{"compound": "an adatom of Sn on free-standing monolayer GaS", "method": "rev-vdW-DF2", "remark": "such values missed their lab check", "transition level above valence band (0/-1) [eV]": 2.17, "transition level below conduction band (0/-1) [eV]": 0.26, "transition level relative to the vacuum level (0/-1) [eV]": -4.28}